Relaxed structures from a DFT study of a neutral N atom on Si's site in clean Si(001)-2×1, strained by +3.0% in its plane

They can include metastable forms and reference structures, such as a clean host or a free molecule. Learned potentials proposed many of the starting structures, and made any amorphous part.

A slab (H32NSi223, net moment 1 μB), relaxed in r2SCAN+rVV10 with the first 64 atoms held:
256
Lattice="15.836 0 0 0 15.836 0 0 0 30" pbc="T T F"
H 1.154 1.98 6
H 2.805 1.98 6
H 5.113 1.98 6
H 6.764 1.98 6
H 9.072 1.98 6
H 10.723 1.98 6
H 13.031 1.98 6
H 14.682 1.98 6
H 1.154 5.939 6
H 2.805 5.939 6
H 5.113 5.939 6
H 6.764 5.939 6
H 9.072 5.939 6
H 10.723 5.939 6
H 13.031 5.939 6
H 14.682 5.939 6
H 1.154 9.898 6
H 2.805 9.898 6
H 5.113 9.898 6
H 6.764 9.898 6
H 9.072 9.898 6
H 10.723 9.898 6
H 13.031 9.898 6
H 14.682 9.898 6
H 1.154 13.857 6
H 2.805 13.857 6
H 5.113 13.857 6
H 6.764 13.857 6
H 9.072 13.857 6
H 10.723 13.857 6
H 13.031 13.857 6
H 14.682 13.857 6
Si 0 1.98 6.942
Si 3.959 1.98 6.942
Si 7.918 1.98 6.942
Si 11.877 1.98 6.942
Si 0 5.939 6.942
Si 3.959 5.939 6.942
Si 7.918 5.939 6.942
Si 11.877 5.939 6.942
Si 0 9.898 6.942
Si 3.959 9.898 6.942
Si 7.918 9.898 6.942
Si 11.877 9.898 6.942
Si 0 13.857 6.942
Si 3.959 13.857 6.942
Si 7.918 13.857 6.942
Si 11.877 13.857 6.942
Si 0 0 8.273
Si 3.959 0 8.273
Si 7.918 0 8.273
Si 11.877 0 8.273
Si 0 3.959 8.273
Si 3.959 3.959 8.273
Si 7.918 3.959 8.273
Si 11.877 3.959 8.273
Si 0 7.918 8.273
Si 3.959 7.918 8.273
Si 7.918 7.918 8.273
Si 11.877 7.918 8.273
Si 0 11.877 8.273
Si 3.959 11.877 8.273
Si 7.918 11.877 8.273
Si 11.877 11.877 8.273
Si 1.979 0 9.611
Si 5.937 0 9.603
Si 9.897 0 9.598
Si 13.858 0 9.603
Si 1.979 3.96 9.601
Si 5.939 3.959 9.602
Si 9.898 3.959 9.595
Si 13.857 3.959 9.602
Si 1.979 7.918 9.599
Si 5.939 7.918 9.601
Si 9.897 7.918 9.594
Si 13.856 7.918 9.601
Si 1.979 11.876 9.601
Si 5.939 11.877 9.602
Si 9.898 11.878 9.595
Si 13.857 11.877 9.602
Si 1.979 1.988 10.938
Si 5.938 1.98 10.932
Si 9.898 1.981 10.921
Si 13.857 1.98 10.932
Si 1.978 5.94 10.927
Si 5.94 5.939 10.93
Si 9.898 5.939 10.916
Si 13.856 5.939 10.93
Si 1.978 9.896 10.927
Si 5.939 9.897 10.93
Si 9.898 9.898 10.917
Si 13.856 9.897 10.93
Si 1.979 13.848 10.938
Si 5.938 13.856 10.932
Si 9.898 13.855 10.922
Si 13.858 13.856 10.932
Si 7.927 5.938 12.249
Si 11.869 5.939 12.249
Si 7.927 9.897 12.249
Si 11.87 9.898 12.249
Si 3.961 1.989 12.267
Si 7.924 1.98 12.252
Si 11.872 1.98 12.252
Si 15.833 1.988 12.269
Si 0 5.941 12.258
Si 3.957 5.941 12.255
Si 0.001 9.894 12.258
Si 3.957 9.895 12.256
Si 3.961 13.848 12.267
Si 15.833 13.848 12.269
Si 7.923 13.856 12.252
Si 11.873 13.857 12.252
Si 0.005 0 13.587
Si 3.956 0.001 13.583
Si 7.933 0 13.578
Si 11.87 0 13.579
Si 3.963 3.976 13.599
Si 7.927 3.961 13.577
Si 11.865 3.961 13.576
Si 15.827 3.975 13.601
Si -0.001 7.917 13.589
Si 3.959 7.918 13.584
Si 7.935 7.917 13.574
Si 11.866 7.919 13.576
Si 3.963 11.861 13.598
Si 7.926 11.875 13.578
Si 11.868 11.876 13.577
Si 15.828 11.861 13.6
Si 1.982 0 14.926
Si 5.948 0 14.884
Si 9.902 0 14.927
Si 13.852 0.001 14.892
Si 9.896 3.949 14.918
Si 1.977 3.964 14.926
Si 5.961 3.983 14.913
Si 13.826 3.982 14.915
Si 1.981 7.918 14.92
Si 5.956 7.917 14.888
Si 9.902 7.918 14.926
Si 13.84 7.917 14.9
Si 1.978 11.872 14.926
Si 5.959 11.853 14.915
Si 9.898 11.888 14.914
Si 13.831 11.854 14.917
Si 5.946 1.985 16.198
Si 13.845 1.989 16.206
Si 9.9 5.926 16.247
Si 5.977 5.977 16.247
Si 5.977 9.857 16.247
Si 9.901 9.912 16.244
Si 13.851 13.85 16.207
Si 5.946 13.852 16.199
Si 1.979 1.983 16.257
Si 9.901 1.978 16.264
Si 1.978 5.944 16.255
Si 13.81 5.97 16.255
Si 1.98 9.892 16.254
Si 13.817 9.863 16.256
Si 1.981 13.853 16.257
Si 9.903 13.856 16.261
Si 3.996 1.983 17.545
Si 15.799 1.986 17.547
Si 3.996 5.946 17.546
Si 15.795 5.942 17.548
Si 3.996 9.889 17.547
Si 3.996 13.854 17.547
Si 7.888 1.982 17.554
Si 11.906 1.985 17.569
Si 7.959 5.958 17.616
Si 11.831 5.952 17.632
Si 7.96 9.883 17.61
Si 11.834 9.885 17.627
Si 15.802 9.893 17.552
Si 7.891 13.85 17.55
Si 11.909 13.849 17.565
Si 15.806 13.854 17.551
Si 3.987 0.003 18.868
Si 15.781 0.006 18.867
Si 4.018 3.967 18.863
Si 7.904 3.955 18.889
Si 11.903 3.953 18.922
Si 15.799 3.966 18.869
Si 4.024 7.915 18.865
Si 15.744 7.914 18.86
Si 4.026 11.87 18.862
Si 7.904 11.881 18.89
Si 11.911 11.883 18.916
Si 15.808 11.871 18.872
Si 7.862 15.831 18.86
Si 11.911 15.833 18.868
Si 8.152 7.924 19.009
Si 11.625 7.922 19.012
N 9.9 7.925 20.012
Si 1.961 0.003 20.098
Si 1.997 3.966 20.082
Si 1.958 7.917 20.101
Si 2.009 11.87 20.08
Si 9.881 15.827 20.065
Si 9.889 4.064 20.172
Si 9.897 11.77 20.16
Si 5.955 3.98 20.285
Si 13.879 3.973 20.304
Si 6.007 7.929 20.275
Si 13.757 7.925 20.277
Si 5.958 11.855 20.291
Si 13.885 11.864 20.303
Si 5.92 15.825 20.28
Si 13.845 15.831 20.289
Si 9.881 6.288 21.128
Si 9.882 9.56 21.138
Si 9.91 1.963 21.339
Si 9.91 13.854 21.343
Si 1.973 2 21.38
Si 1.971 5.925 21.386
Si 1.993 9.899 21.375
Si 1.99 13.848 21.366
Si 5.948 1.981 21.62
Si 13.876 1.978 21.647
Si 5.975 5.974 21.633
Si 13.877 5.977 21.641
Si 5.921 13.842 21.644
Si 5.949 9.874 21.658
Si 13.894 9.869 21.651
Si 13.892 13.851 21.655
Si 11.74 5.995 22.711
Si 8.094 6.211 22.733
Si 8.084 9.638 22.736
Si 11.75 9.851 22.718
Si 3.879 1.993 22.845
Si 8.029 1.979 22.801
Si 11.788 2.074 22.815
Si 3.89 5.949 22.842
Si 11.794 13.764 22.814
Si 8.021 13.853 22.802
Si 0.11 1.889 22.87
Si 0.108 6.054 22.88
Si 0.137 9.793 22.884
Si 3.858 9.989 22.875
Si 3.842 13.743 22.873
Si 0.138 13.936 22.871
Si 8.978 4.094 23.183
Si 8.97 11.746 23.218
Si 11.007 0.001 23.519
Si 10.795 7.924 23.574
Si 2.942 7.954 23.579
Si 1.013 11.865 23.558
Si 2.952 15.802 23.557
Si 0.801 3.97 23.669
Si 3.146 3.974 23.91
Si 8.743 15.833 23.913
Si 11.137 4.078 23.958
Si 11.139 11.765 23.959
Si 3.24 11.866 24.227
Si 0.728 15.832 24.209
Si 0.719 7.921 24.258
Si 8.553 7.924 24.362

A slab (H32NSi223, net moment 1 μB), relaxed in r2SCAN+rVV10 with the first 64 atoms held:
256
Lattice="15.836 0 0 0 15.836 0 0 0 30" pbc="T T F"
H 1.154 1.98 6
H 2.805 1.98 6
H 5.113 1.98 6
H 6.764 1.98 6
H 9.072 1.98 6
H 10.723 1.98 6
H 13.031 1.98 6
H 14.682 1.98 6
H 1.154 5.939 6
H 2.805 5.939 6
H 5.113 5.939 6
H 6.764 5.939 6
H 9.072 5.939 6
H 10.723 5.939 6
H 13.031 5.939 6
H 14.682 5.939 6
H 1.154 9.898 6
H 2.805 9.898 6
H 5.113 9.898 6
H 6.764 9.898 6
H 9.072 9.898 6
H 10.723 9.898 6
H 13.031 9.898 6
H 14.682 9.898 6
H 1.154 13.857 6
H 2.805 13.857 6
H 5.113 13.857 6
H 6.764 13.857 6
H 9.072 13.857 6
H 10.723 13.857 6
H 13.031 13.857 6
H 14.682 13.857 6
Si 0 1.98 6.942
Si 3.959 1.98 6.942
Si 7.918 1.98 6.942
Si 11.877 1.98 6.942
Si 0 5.939 6.942
Si 3.959 5.939 6.942
Si 7.918 5.939 6.942
Si 11.877 5.939 6.942
Si 0 9.898 6.942
Si 3.959 9.898 6.942
Si 7.918 9.898 6.942
Si 11.877 9.898 6.942
Si 0 13.857 6.942
Si 3.959 13.857 6.942
Si 7.918 13.857 6.942
Si 11.877 13.857 6.942
Si 0 0 8.273
Si 3.959 0 8.273
Si 7.918 0 8.273
Si 11.877 0 8.273
Si 0 3.959 8.273
Si 3.959 3.959 8.273
Si 7.918 3.959 8.273
Si 11.877 3.959 8.273
Si 0 7.918 8.273
Si 3.959 7.918 8.273
Si 7.918 7.918 8.273
Si 11.877 7.918 8.273
Si 0 11.877 8.273
Si 3.959 11.877 8.273
Si 7.918 11.877 8.273
Si 11.877 11.877 8.273
Si 5.936 -0.001 9.603
Si 13.859 -0.001 9.603
Si 1.979 3.962 9.6
Si 5.938 3.96 9.603
Si 9.897 3.96 9.596
Si 13.857 3.96 9.603
Si 1.98 7.921 9.599
Si 5.938 7.92 9.602
Si 9.898 7.92 9.595
Si 13.857 7.92 9.602
Si 1.979 11.874 9.599
Si 5.938 11.876 9.602
Si 9.897 11.877 9.595
Si 13.857 11.876 9.603
Si 1.98 15.83 9.608
Si 9.898 15.834 9.597
Si 1.98 1.984 10.927
Si 5.935 1.98 10.931
Si 9.898 1.98 10.918
Si 13.86 1.98 10.931
Si 1.98 5.945 10.927
Si 5.937 5.942 10.932
Si 9.897 5.941 10.918
Si 13.858 5.942 10.932
Si 1.98 9.899 10.928
Si 5.938 9.898 10.933
Si 9.897 9.899 10.92
Si 13.857 9.898 10.933
Si 1.979 13.842 10.939
Si 5.935 13.854 10.933
Si 9.897 13.852 10.923
Si 13.859 13.854 10.933
Si 7.922 1.977 12.247
Si 11.873 1.979 12.247
Si 7.925 5.942 12.25
Si 11.87 5.942 12.25
Si 0.006 1.985 12.26
Si 3.953 1.986 12.261
Si 0.005 5.948 12.259
Si 3.954 5.948 12.259
Si 0.005 9.897 12.26
Si 3.955 9.899 12.261
Si 7.925 9.898 12.252
Si 11.87 9.899 12.252
Si 0 13.84 12.271
Si 3.959 13.841 12.271
Si 7.921 13.853 12.252
Si 11.874 13.853 12.252
Si 11.866 -0.001 13.573
Si 0.008 3.973 13.588
Si 3.955 3.973 13.589
Si 7.927 3.959 13.567
Si 11.873 3.96 13.569
Si 0.001 7.926 13.595
Si 3.953 7.927 13.594
Si 7.927 7.921 13.58
Si 11.862 7.921 13.58
Si 3.968 11.859 13.615
Si 7.927 11.875 13.582
Si 11.872 11.875 13.583
Si 15.831 11.856 13.613
Si 0.011 15.833 13.578
Si 3.945 15.833 13.578
Si 7.924 15.834 13.574
Si 1.978 0.001 14.931
Si 9.899 3.949 14.903
Si 1.981 3.974 14.935
Si 5.952 3.976 14.888
Si 13.851 3.978 14.89
Si 1.977 7.927 14.937
Si 5.947 7.925 14.899
Si 9.894 7.918 14.93
Si 13.84 7.925 14.899
Si 5.97 11.846 14.933
Si 13.833 11.844 14.933
Si 1.982 11.872 14.944
Si 9.899 11.887 14.917
Si 5.934 15.833 14.876
Si 9.895 15.834 14.92
Si 13.857 15.834 14.872
Si 5.932 1.984 16.179
Si 9.898 1.978 16.248
Si 13.867 1.983 16.177
Si 9.896 5.918 16.239
Si 5.955 5.959 16.219
Si 13.838 5.961 16.221
Si 5.94 13.858 16.202
Si 13.86 13.858 16.196
Si 1.981 1.988 16.26
Si 1.979 5.955 16.278
Si 1.978 9.898 16.285
Si 5.995 9.857 16.285
Si 9.896 9.916 16.25
Si 13.797 9.854 16.287
Si 1.98 13.858 16.273
Si 9.898 13.858 16.261
Si 3.997 1.994 17.547
Si 7.872 1.979 17.526
Si 11.926 1.975 17.521
Si 15.801 1.989 17.548
Si 11.918 13.852 17.546
Si 7.916 5.945 17.569
Si 11.874 5.944 17.569
Si 4.005 5.953 17.561
Si 15.79 5.957 17.563
Si 4.004 9.897 17.577
Si 15.788 9.897 17.578
Si 3.997 13.863 17.564
Si 7.883 13.857 17.555
Si 15.799 13.864 17.563
Si 7.988 9.843 17.661
Si 11.801 9.846 17.663
Si 11.959 0.008 18.847
Si 11.909 3.945 18.847
Si 4.019 0.019 18.875
Si 7.882 0.016 18.859
Si 15.809 0.017 18.882
Si 7.854 3.95 18.852
Si 3.996 3.971 18.879
Si 15.771 3.97 18.872
Si 4.079 7.923 18.892
Si 15.738 7.925 18.9
Si 3.993 11.884 18.895
Si 7.857 11.883 18.9
Si 11.906 11.889 18.899
Si 15.76 11.885 18.891
Si 8.26 7.831 19.009
Si 11.546 7.833 19.013
N 9.902 7.53 19.792
Si 9.931 0.158 20.027
Si 9.878 4.041 20.049
Si 2.003 0.016 20.108
Si 1.959 3.972 20.089
Si 1.999 7.919 20.106
Si 1.951 11.886 20.1
Si 9.875 12.13 20.072
Si 5.959 0.027 20.296
Si 13.877 0.017 20.301
Si 5.927 3.983 20.303
Si 13.832 3.98 20.293
Si 6.107 7.932 20.293
Si 13.716 7.938 20.298
Si 5.923 11.896 20.334
Si 13.828 11.898 20.339
Si 9.904 6.198 21.031
Si 9.913 2.097 21.343
Si 9.927 14.088 21.341
Si 1.992 2.01 21.39
Si 1.99 5.931 21.398
Si 1.974 9.903 21.377
Si 1.977 13.867 21.385
Si 13.819 5.975 21.643
Si 5.945 2 21.671
Si 13.827 1.999 21.66
Si 5.946 5.983 21.655
Si 5.914 9.899 21.678
Si 13.847 9.905 21.694
Si 5.92 13.895 21.678
Si 13.854 13.893 21.695
Si 9.93 10.675 21.861
Si 8.111 6.002 22.665
Si 11.673 6.169 22.68
Si 8.046 2.114 22.841
Si 8.045 13.918 22.819
Si 3.862 1.899 22.882
Si 11.745 1.944 22.874
Si 0.081 2.005 22.858
Si 0.065 5.957 22.856
Si 3.869 6.07 22.884
Si 3.822 9.811 22.886
Si 7.952 9.875 22.949
Si 0.118 10.001 22.88
Si 0.119 13.777 22.89
Si 3.831 13.968 22.896
Si 11.741 14.023 22.857
Si 11.824 9.769 22.989
Si 10.884 4.068 23.401
Si 8.985 0.093 23.595
Si 3.152 3.986 23.638
Si 1.021 7.961 23.585
Si 2.958 11.89 23.557
Si 1.022 15.825 23.585
Si 8.966 7.928 23.673
Si 11.121 11.887 23.728
Si 8.809 11.884 23.81
Si 0.82 3.985 23.915
Si 8.681 4.111 23.977
Si 0.73 11.886 24.221
Si 3.251 0.022 24.251
Si 11.206 0.069 24.294
Si 3.25 7.934 24.262
Si 11.231 7.882 24.307

A slab (H32NSi223, net moment 1 μB), relaxed in r2SCAN+rVV10 with the first 64 atoms held:
256
Lattice="15.836 0 0 0 15.836 0 0 0 30" pbc="T T F"
H 1.154 1.98 6
H 2.805 1.98 6
H 5.113 1.98 6
H 6.764 1.98 6
H 9.072 1.98 6
H 10.723 1.98 6
H 13.031 1.98 6
H 14.682 1.98 6
H 1.154 5.939 6
H 2.805 5.939 6
H 5.113 5.939 6
H 6.764 5.939 6
H 9.072 5.939 6
H 10.723 5.939 6
H 13.031 5.939 6
H 14.682 5.939 6
H 1.154 9.898 6
H 2.805 9.898 6
H 5.113 9.898 6
H 6.764 9.898 6
H 9.072 9.898 6
H 10.723 9.898 6
H 13.031 9.898 6
H 14.682 9.898 6
H 1.154 13.857 6
H 2.805 13.857 6
H 5.113 13.857 6
H 6.764 13.857 6
H 9.072 13.857 6
H 10.723 13.857 6
H 13.031 13.857 6
H 14.682 13.857 6
Si 0 1.98 6.942
Si 3.959 1.98 6.942
Si 7.918 1.98 6.942
Si 11.877 1.98 6.942
Si 0 5.939 6.942
Si 3.959 5.939 6.942
Si 7.918 5.939 6.942
Si 11.877 5.939 6.942
Si 0 9.898 6.942
Si 3.959 9.898 6.942
Si 7.918 9.898 6.942
Si 11.877 9.898 6.942
Si 0 13.857 6.942
Si 3.959 13.857 6.942
Si 7.918 13.857 6.942
Si 11.877 13.857 6.942
Si 0 0 8.273
Si 3.959 0 8.273
Si 7.918 0 8.273
Si 11.877 0 8.273
Si 0 3.959 8.273
Si 3.959 3.959 8.273
Si 7.918 3.959 8.273
Si 11.877 3.959 8.273
Si 0 7.918 8.273
Si 3.959 7.918 8.273
Si 7.918 7.918 8.273
Si 11.877 7.918 8.273
Si 0 11.877 8.273
Si 3.959 11.877 8.273
Si 7.918 11.877 8.273
Si 11.877 11.877 8.273
Si 1.985 0.008 9.604
Si 5.937 0.001 9.602
Si 9.899 0.001 9.594
Si 13.852 0.007 9.611
Si 1.982 3.961 9.598
Si 5.939 3.959 9.601
Si 9.897 3.959 9.592
Si 13.854 3.961 9.605
Si 1.982 7.916 9.598
Si 5.939 7.918 9.601
Si 9.898 7.918 9.592
Si 13.854 7.916 9.605
Si 1.984 11.869 9.604
Si 5.937 11.876 9.601
Si 9.898 11.876 9.594
Si 13.852 11.87 9.611
Si 1.992 1.995 10.938
Si 5.939 1.982 10.931
Si 9.897 1.982 10.916
Si 1.984 5.938 10.923
Si 5.94 5.938 10.928
Si 9.896 5.938 10.913
Si 13.852 5.938 10.936
Si 1.992 9.882 10.938
Si 5.938 9.895 10.93
Si 9.897 9.895 10.916
Si 13.845 9.884 10.949
Si 1.98 13.857 10.917
Si 5.938 13.857 10.928
Si 9.899 13.857 10.913
Si 13.855 13.857 10.931
Si 13.844 1.994 10.95
Si 7.926 1.973 12.241
Si 0.008 5.938 12.248
Si 7.928 5.938 12.245
Si 7.926 9.903 12.241
Si 0.008 13.856 12.248
Si 3.952 13.857 12.247
Si 7.927 13.857 12.241
Si 11.866 13.857 12.248
Si 0.008 1.985 12.255
Si 3.975 2.003 12.282
Si 11.845 2.001 12.28
Si 3.961 5.938 12.257
Si 11.858 5.938 12.256
Si 0.008 9.891 12.255
Si 3.975 9.875 12.281
Si 11.846 9.878 12.278
Si 0.007 0.001 13.573
Si 3.946 0.002 13.574
Si 11.858 0.002 13.575
Si 0.013 3.966 13.577
Si 3.988 4 13.628
Si 7.933 3.953 13.561
Si 11.835 3.997 13.624
Si 0.007 7.909 13.579
Si 3.981 7.878 13.625
Si 7.926 7.923 13.562
Si 11.831 7.882 13.62
Si 0.013 11.875 13.572
Si 3.952 11.875 13.574
Si 7.934 11.879 13.566
Si 11.865 11.876 13.576
Si 7.927 15.834 13.569
Si 1.976 0.001 14.922
Si 13.849 0.001 14.87
Si 1.989 3.963 14.928
Si 6.018 3.994 14.942
Si 13.853 3.965 14.877
Si 1.983 7.912 14.927
Si 6.006 7.882 14.94
Si 13.844 7.911 14.877
Si 1.982 11.875 14.922
Si 5.947 11.881 14.862
Si 9.897 11.881 14.922
Si 13.859 11.875 14.87
Si 5.937 15.833 14.866
Si 9.89 15.833 14.923
Si 9.829 3.985 14.989
Si 9.824 7.894 14.985
Si 5.943 1.977 16.177
Si 13.853 1.982 16.183
Si 13.808 5.938 16.186
Si 5.942 9.901 16.172
Si 13.854 9.894 16.182
Si 5.938 13.856 16.177
Si 13.854 13.856 16.18
Si 1.979 1.981 16.257
Si 9.894 1.976 16.26
Si 2.019 5.937 16.253
Si 1.98 9.894 16.256
Si 9.895 9.902 16.257
Si 1.977 13.856 16.256
Si 9.895 13.857 16.261
Si 6.22 5.94 16.368
Si 9.629 5.943 16.418
Si 4.002 1.985 17.537
Si 11.915 1.986 17.547
Si 15.793 1.981 17.541
Si 7.876 2.071 17.522
Si 4.093 5.934 17.547
Si 15.791 5.94 17.537
N 7.872 5.95 17.51
Si 7.876 9.801 17.516
Si 4.004 9.892 17.534
Si 11.916 9.893 17.544
Si 15.795 9.892 17.542
Si 3.999 13.853 17.537
Si 7.873 13.855 17.534
Si 11.917 13.856 17.544
Si 15.793 13.857 17.541
Si 11.825 5.938 17.56
Si 7.86 4.231 18.674
Si 7.894 7.636 18.661
Si 4.029 7.907 18.849
Si 7.841 11.829 18.847
Si 4.034 0.002 18.854
Si 7.882 0.041 18.851
Si 11.951 0.003 18.865
Si 15.804 0.001 18.864
Si 3.982 3.968 18.859
Si 11.912 3.966 18.874
Si 15.758 3.966 18.855
Si 11.955 7.911 18.866
Si 15.803 7.91 18.862
Si 3.991 11.87 18.857
Si 11.909 11.874 18.866
Si 15.76 11.875 18.859
Si 9.913 0.009 20.05
Si 9.83 4.035 19.988
Si 9.882 7.832 19.976
Si 9.859 11.866 20.05
Si 2.01 0.003 20.061
Si 1.941 3.97 20.061
Si 2.008 7.903 20.059
Si 1.95 11.869 20.06
Si 5.942 4.038 20.222
Si 5.998 7.831 20.212
Si 5.969 0.01 20.287
Si 13.886 0.002 20.31
Si 13.84 3.97 20.309
Si 13.888 7.906 20.31
Si 5.918 11.864 20.287
Si 13.834 11.871 20.307
Si 1.975 1.986 21.337
Si 9.829 2.014 21.277
Si 1.977 9.886 21.334
Si 9.845 9.853 21.267
Si 1.988 13.852 21.339
Si 9.883 13.857 21.332
Si 1.978 5.937 21.358
Si 9.895 5.936 21.365
Si 5.968 2.023 21.605
Si 5.968 9.849 21.601
Si 13.866 1.99 21.672
Si 5.93 5.939 21.678
Si 13.864 5.937 21.698
Si 13.852 9.886 21.673
Si 5.94 13.855 21.654
Si 13.872 13.853 21.679
Si 3.852 1.925 22.809
Si 11.719 1.945 22.786
Si 8.034 2.107 22.838
Si 3.85 9.762 22.813
Si 11.708 9.759 22.791
Si 8.039 9.938 22.819
Si 8.033 13.776 22.842
Si 11.748 13.937 22.833
Si 3.843 13.958 22.842
Si 0.137 2.084 22.873
Si 0.136 5.84 22.89
Si 8.032 5.836 22.873
Si 3.83 6.043 22.873
Si 11.752 6.037 22.88
Si 0.132 9.971 22.861
Si 0.152 13.759 22.866
Si 1.032 0.01 23.546
Si 8.88 0.025 23.522
Si 3.004 11.859 23.513
Si 10.872 11.85 23.493
Si 2.962 3.973 23.563
Si 10.838 3.988 23.55
Si 1.026 7.909 23.573
Si 8.923 7.888 23.567
Si 11.112 0.039 24.078
Si 8.659 11.849 24.104
Si 3.268 0.028 24.176
Si 0.738 3.956 24.245
Si 8.614 3.961 24.242
Si 3.259 7.925 24.237
Si 11.153 7.922 24.228
Si 0.783 11.858 24.182
